First-principles data

crystal & symmetry & system & theory & remark & result & experiment \\
\hline
In$_{2}$Pt$_{3}$Sr & P6/mmm, No. 191 & - & DFT-HSE06 & - & bulk modulus 115 GPa & - \\
Sc2ZrPdPt2 & C2/c & - & PET-OMat-S (machine-learned potential) & - & volume 19.1 Å³/atom & - \\
MgCu2InGaS5 & Cm & - & DFT-PBEsol & - & shear modulus (Hill average) 26.75 GPa; Young's modulus (Hill average) 71.71 GPa; highest zone-centre vibration of the computed cell 386.7 cm⁻¹; energy of mixing from MgCu2In2S5 and MgCu2Ga2S5 in the Cm structure 3.075 meV/atom; Poisson's ratio (Hill average) 0.340; longitudinal speed of sound in a polycrystal 5.186 km/s & - \\
Co$_{2}$Mo & Cmcm, No. 63 & at 15 GPa & mBEEF & - & density of states within about 0.2 eV of the Fermi level 0.915 states/eV per atom & - \\
MnCuAs & P4/nmm, No. 129 & - & DFT-r2SCAN & not the ground state; doubtful: it relaxed to a cell whose proportions differ from the given one's by over 8% & lowest optical phonon at the zone centre (negative if imaginary) 75.25 cm⁻¹ & - \\
rhombohedral BTO & - & +0.75% uniaxial strain along [11-20] & DFT-r2SCAN & - & lowest optical phonon at the zone centre (negative if imaginary) 166.3 cm⁻¹; mean electronic relative permittivity 5.243; long-wavelength refractive index (mean over directions) 2.290 & unstrained BaTiO3 (P4mm): electronic permittivity 5.76 (square of refractive index); unstrained BaTiO3 (phase not stated): refractive index 2.4 (single crystal, at 589 nm, described as isotropic) \\
Pb$_{2}$GeSi$_{2}$ & R$\bar{3}$m, No. 166 & - & optB86b-vdW & - & theoretical band gap 0.00 eV & - \\
HfScN & P$\bar{6}$m2, No. 187 & - & DFT (LDA) & - & density of states within about 0.2 eV of the Fermi level 0.367 states/eV per atom & - \\
CrAu$_{2}$O$_{2}$ & P$\bar{3}$m1, No. 164 & on the lattice of Ag2CrO2 & PBEsol+U & - & net magnetic moment 0.54 μB/atom & - \\
Ru$_{2}$CaO$_{6}$ & P$\bar{3}$1m, No. 162 & - & DFT-r2SCAN & - & volume 12.5 Å³/atom & - \\
Pt$_{2}$SnSe$_{6}$ & P$\bar{3}$m1, No. 164 & +1% biaxial strain in the (0001) plane & rVV10 & - & density of states within about 0.2 eV of the Fermi level 0.201 states/eV per atom; energy relative to the unstrained cell 1.951 meV/atom; mean in-plane stress, positive in tension 1.288 GPa & - \\
Be$_{4}$Se$_{3}$O & P$\bar{4}$3m, No. 215 & +2% uniaxial strain along [110], other dimensions held & DFT-HSE06 & - & theoretical smallest direct gap 2.567 eV & - \\